Relaxed structures from a DFT study of Hf(NMe2)4 adsorbed on bare tetragonal SrTiO3(001), SrO-ended

They can include metastable forms and reference structures, such as a clean host or a free molecule. Learned potentials proposed many of the starting structures, and made any amorphous part.

A slab (C8H24HfN4O56Sr24Ti16), relaxed in r2SCAN+rVV10 with the first 40 atoms held:
133
Lattice="11.0046 0 0 0 11.0046 0 0 0 32" pbc="T T F"
O 5.495 0.001 5
O 10.998 0.001 5
O 2.754 2.752 5
O 8.257 2.752 5
O 5.495 5.503 5
O 10.998 5.503 5
O 2.754 8.255 5
O 8.257 8.255 5
Sr 2.751 0.003 5.193
Sr 8.253 0.003 5.193
Sr 5.499 2.754 5.193
Sr 11.001 2.754 5.193
Sr 2.751 5.505 5.193
Sr 8.253 5.505 5.193
Sr 5.499 8.256 5.193
Sr 11.001 8.256 5.193
Ti 5.501 0.002 6.918
Ti 11.003 0.002 6.918
Ti 2.749 2.753 6.918
Ti 8.252 2.753 6.918
Ti 5.501 5.505 6.918
Ti 11.003 5.505 6.918
Ti 2.749 8.256 6.918
Ti 8.252 8.256 6.918
O 4.061 1.313 6.957
O 9.564 1.313 6.957
O 1.31 1.441 6.95
O 6.812 1.441 6.95
O 4.188 4.064 6.958
O 9.69 4.064 6.958
O 1.437 4.192 6.951
O 6.939 4.192 6.951
O 4.061 6.816 6.957
O 9.564 6.816 6.957
O 1.31 6.943 6.95
O 6.812 6.943 6.95
O 4.188 9.567 6.958
O 9.69 9.567 6.958
O 1.437 9.694 6.951
O 6.939 9.694 6.951
Sr 2.816 0.004 8.939
O 5.505 0.002 8.911
Sr 8.185 -0.001 8.94
O 2.71 2.713 8.921
O 8.276 2.713 8.914
Sr 5.492 2.751 8.929
Sr 11.002 2.812 8.925
O 0.003 5.504 8.897
Sr 2.755 5.5 8.923
O 5.504 5.505 8.892
Sr 8.246 5.506 8.924
Sr -0.001 8.195 8.926
O 2.714 8.292 8.914
Sr 5.509 8.256 8.929
O 8.28 8.292 8.919
O 0.004 0.003 8.976
Ti 11.003 0.001 10.803
O 6.833 4.091 10.833
O 4.085 4.166 10.836
O 9.598 4.164 10.835
O 1.402 6.843 10.844
O 6.915 6.841 10.842
O 4.166 6.915 10.829
Ti 5.5 0 10.948
O 6.907 1.349 10.898
O 4.157 1.41 10.874
Ti 2.746 2.746 10.947
Ti 8.24 2.751 10.925
O 1.333 4.087 10.876
Ti 5.5 5.502 10.89
Ti 11.003 5.502 10.91
O 9.666 6.919 10.869
Ti 2.76 8.254 10.925
Ti 8.253 8.258 10.944
O 6.843 9.596 10.877
O 4.093 9.658 10.889
O 1.377 1.327 11.016
O 9.675 1.385 10.99
O 1.325 9.622 10.996
O 9.623 9.679 11.005
Sr 2.768 5.5 12.638
Sr 8.235 5.505 12.637
Sr 5.497 2.778 12.665
Sr 10.94 2.827 12.683
Sr 0.054 8.178 12.68
Sr 5.502 8.227 12.665
Sr 2.801 0 12.767
O 2.824 2.818 12.827
O 8.241 2.875 12.799
O 5.497 5.503 12.802
O 10.997 5.503 12.808
O 2.768 8.137 12.8
O 8.187 8.191 12.825
O 5.496 11.002 12.828
Sr 8.2 10.997 12.764
O 10.995 0 13.211
H 1.47 3.144 14.704
H 9.535 7.824 14.704
H 7.098 1.425 15.022
H 3.875 9.534 15.06
Hf 10.995 11 15.143
H 8.638 2.272 15.253
H 2.324 8.709 15.288
H 6.909 10.146 15.345
N 8.777 0.165 15.388
H 4.093 0.804 15.361
H 0.07 4.055 15.367
H 10.954 6.944 15.369
N 2.207 10.819 15.386
C 8.058 1.413 15.585
C 0.785 3.231 15.56
C 10.221 7.753 15.56
C 2.911 9.567 15.612
H 2.7 1.855 15.664
H 8.314 9.13 15.713
C 3.1 0.865 15.854
N 0.128 1.981 15.864
N 10.847 9.018 15.861
C 7.891 10.117 15.863
H 1.416 3.578 16.395
H 9.597 7.393 16.395
H 7.768 1.557 16.64
H 3.185 9.438 16.673
H 3.308 0.781 16.935
H 7.652 10.23 16.936
C 10.595 2.058 17.213
C 0.345 8.978 17.226
H 9.869 2.879 17.33
H 1.083 8.176 17.381
H 10.067 1.136 17.484
H 0.849 9.916 17.492
H 10.534 8.816 17.948
H 0.389 2.222 17.953

A slab (C8H24HfN4O56Sr24Ti16), relaxed in r2SCAN+rVV10 with the first 40 atoms held:
133
Lattice="11.0046 0 0 0 11.0046 0 0 0 32" pbc="T T F"
O 5.495 0.001 5
O 10.998 0.001 5
O 2.754 2.752 5
O 8.257 2.752 5
O 5.495 5.503 5
O 10.998 5.503 5
O 2.754 8.255 5
O 8.257 8.255 5
Sr 2.751 0.003 5.193
Sr 8.253 0.003 5.193
Sr 5.499 2.754 5.193
Sr 11.001 2.754 5.193
Sr 2.751 5.505 5.193
Sr 8.253 5.505 5.193
Sr 5.499 8.256 5.193
Sr 11.001 8.256 5.193
Ti 5.501 0.002 6.918
Ti 11.003 0.002 6.918
Ti 2.749 2.753 6.918
Ti 8.252 2.753 6.918
Ti 5.501 5.505 6.918
Ti 11.003 5.505 6.918
Ti 2.749 8.256 6.918
Ti 8.252 8.256 6.918
O 4.061 1.313 6.957
O 9.564 1.313 6.957
O 1.31 1.441 6.95
O 6.812 1.441 6.95
O 4.188 4.064 6.958
O 9.69 4.064 6.958
O 1.437 4.192 6.951
O 6.939 4.192 6.951
O 4.061 6.816 6.957
O 9.564 6.816 6.957
O 1.31 6.943 6.95
O 6.812 6.943 6.95
O 4.188 9.567 6.958
O 9.69 9.567 6.958
O 1.437 9.694 6.951
O 6.939 9.694 6.951
Sr 2.809 0.002 8.925
O 5.504 0.004 8.897
Sr 8.192 0.001 8.926
O 2.706 2.721 8.915
O 8.285 2.717 8.92
Sr 5.503 2.758 8.924
Sr 11.001 2.819 8.94
O 0.002 5.505 8.911
Sr 2.748 5.511 8.929
O 5.503 5.505 8.892
Sr 8.253 5.495 8.929
Sr 0 8.188 8.94
Sr 5.498 8.249 8.924
O 2.706 8.288 8.92
O 8.286 8.283 8.913
O 0.003 0.003 8.976
Ti 11.003 0.001 10.803
O 4.155 1.401 10.838
O 6.842 4.093 10.84
O 4.093 4.165 10.829
O 6.907 6.841 10.832
O 4.157 6.914 10.838
O 6.844 9.605 10.838
Ti 5.5 0.001 10.91
O 6.911 1.342 10.877
Ti 8.256 2.75 10.946
Ti 2.749 2.763 10.927
O 1.35 4.101 10.896
O 9.598 4.156 10.871
Ti 5.501 5.503 10.889
Ti 11.003 5.503 10.949
O 1.403 6.851 10.879
O 9.65 6.906 10.893
Ti 8.251 8.243 10.925
Ti 2.744 8.256 10.944
O 4.088 9.665 10.867
O 1.376 1.333 10.999
O 9.671 1.376 11.01
O 1.328 9.631 11.013
O 9.623 9.674 10.99
Sr 5.502 2.77 12.638
Sr 5.497 8.237 12.637
Sr 2.825 0.056 12.679
Sr 2.777 5.506 12.665
Sr 8.225 5.5 12.665
Sr 8.176 10.942 12.682
O 2.873 2.768 12.801
O 8.191 2.828 12.826
Sr 10.995 2.803 12.768
O 5.498 5.503 12.802
O 11 5.502 12.828
Sr 0.007 8.203 12.766
O 2.815 8.188 12.826
O 8.128 8.242 12.798
O 5.496 11.001 12.808
O 10.995 11.003 13.214
H 7.855 1.491 14.688
H 3.154 9.554 14.719
H 1.429 3.883 15.044
H 9.592 7.092 15.008
Hf 10.986 11.002 15.147
H 8.726 8.624 15.219
H 6.921 0.093 15.324
H 2.26 2.334 15.269
N 0.151 2.214 15.392
H 10.149 4.091 15.357
H 0.873 6.929 15.363
N 10.829 8.784 15.395
H 4.028 10.986 15.365
C 7.75 0.798 15.535
C 1.405 2.92 15.6
C 9.584 8.053 15.569
C 3.226 10.248 15.568
H 9.12 2.694 15.718
N 8.989 0.124 15.848
H 1.859 8.344 15.776
C 10.111 3.107 15.871
C 0.874 7.906 15.892
N 1.959 10.865 15.876
H 7.397 1.422 16.373
H 3.6 9.634 16.405
H 9.423 7.763 16.621
H 1.546 3.2 16.658
H 10.225 3.339 16.944
H 0.732 7.656 16.957
C 1.998 0.365 17.239
C 8.881 10.572 17.188
H 8.053 9.85 17.276
H 2.796 1.11 17.39
H 1.057 0.863 17.506
H 9.794 10.036 17.471
H 8.704 0.356 17.935
H 2.169 10.558 17.963

A slab (C8H24HfN4O56Sr24Ti16), relaxed in r2SCAN+rVV10 with the first 40 atoms held:
133
Lattice="11.0046 0 0 0 11.0046 0 0 0 32" pbc="T T F"
O 5.495 0.001 5
O 10.998 0.001 5
O 2.754 2.752 5
O 8.257 2.752 5
O 5.495 5.503 5
O 10.998 5.503 5
O 2.754 8.255 5
O 8.257 8.255 5
Sr 2.751 0.003 5.193
Sr 8.253 0.003 5.193
Sr 5.499 2.754 5.193
Sr 11.001 2.754 5.193
Sr 2.751 5.505 5.193
Sr 8.253 5.505 5.193
Sr 5.499 8.256 5.193
Sr 11.001 8.256 5.193
Ti 5.501 0.002 6.918
Ti 11.003 0.002 6.918
Ti 2.749 2.753 6.918
Ti 8.252 2.753 6.918
Ti 5.501 5.505 6.918
Ti 11.003 5.505 6.918
Ti 2.749 8.256 6.918
Ti 8.252 8.256 6.918
O 4.061 1.313 6.957
O 9.564 1.313 6.957
O 1.31 1.441 6.95
O 6.812 1.441 6.95
O 4.188 4.064 6.958
O 9.69 4.064 6.958
O 1.437 4.192 6.951
O 6.939 4.192 6.951
O 4.061 6.816 6.957
O 9.564 6.816 6.957
O 1.31 6.943 6.95
O 6.812 6.943 6.95
O 4.188 9.567 6.958
O 9.69 9.567 6.958
O 1.437 9.694 6.951
O 6.939 9.694 6.951
O 0.009 0.01 8.903
Sr 2.695 0.002 8.927
Sr 8.304 0.001 8.922
O 2.769 2.72 8.916
O 8.198 2.709 8.92
Sr 0.008 2.755 8.924
Sr 5.495 2.814 8.933
O 0.011 5.511 8.892
Sr 2.756 5.504 8.923
O 5.516 5.51 8.905
Sr 8.246 5.506 8.922
Sr 5.499 8.189 8.936
Sr 0.008 8.251 8.923
O 2.76 8.273 8.912
O 8.204 8.279 8.918
O 5.528 0.019 8.978
O 1.334 4.091 10.848
O 9.589 4.173 10.806
O 1.412 6.838 10.848
O 9.671 6.922 10.835
O 9.584 9.675 10.837
Ti 5.491 10.997 10.819
Ti 0.001 0 10.918
O 1.4 1.35 10.883
O 9.648 1.411 10.856
Ti 2.763 2.761 10.94
Ti 8.259 2.76 10.927
O 6.83 4.079 10.874
O 4.082 4.171 10.85
Ti 0.008 5.501 10.886
O 6.921 6.839 10.899
O 4.163 6.91 10.871
Ti 2.76 8.243 10.932
Ti 8.262 8.245 10.927
O 1.329 9.592 10.879
O 4.099 9.677 10.919
O 4.179 1.398 10.968
Ti 5.506 5.493 10.953
O 6.822 9.619 10.995
O 6.887 1.314 11.059
Sr 0 2.772 12.638
Sr 2.748 5.499 12.648
Sr 8.292 5.499 12.649
Sr 0.001 8.236 12.64
Sr 2.709 0.011 12.666
Sr 5.547 2.731 12.747
Sr 5.525 8.255 12.727
Sr 8.314 10.975 12.655
O 10.939 0.007 12.815
O 2.721 2.825 12.823
O 8.356 2.871 12.808
O 5.489 5.471 12.83
O 10.986 5.499 12.802
O 2.706 8.193 12.817
O 8.352 8.243 12.817
O 5.306 10.9 13.211
H 8.403 1.832 14.772
H 2.214 9.158 14.976
H 6.747 3.756 15.144
H 3.859 8.012 15.14
H 1.014 10.452 15.131
N 6.338 1.678 15.245
H 5.172 6.827 15.174
N 3.026 0.069 15.304
H 7.856 0.217 15.342
N 5.793 8.854 15.33
Hf 5.127 10.901 15.28
C 7.723 1.306 15.465
H 1.738 1.742 15.495
H 5.066 3.339 15.518
C 1.981 10.082 15.514
C 4.829 7.792 15.598
C 6.106 3.034 15.689
H 7.392 7.515 15.679
H 7.844 9.208 15.698
H 3.429 2.077 15.831
C 2.649 1.318 15.949
C 7.045 8.517 15.981
H 8.069 1.504 16.491
H 1.837 9.843 16.579
H 4.665 7.614 16.672
H 6.305 3.2 16.759
H 2.473 1.19 17.026
H 6.963 8.528 17.079
N 5.266 0.036 17.398
H 3.848 9.476 17.433
H 6.61 1.573 17.881
C 4.459 10.075 18.114
C 5.982 0.828 18.363
H 5.066 9.37 18.71
H 3.765 10.562 18.82
H 6.636 0.212 19.006
H 5.3 1.363 19.047
